Calculated properties

Task: estimate the PBEsol+SOC result for CaFeOTe [P21/m].
Answer: largest local spin magnetic moment μ_spin 3.180 μB and maximum absolute m_orb over all atomic sites 0.088 μB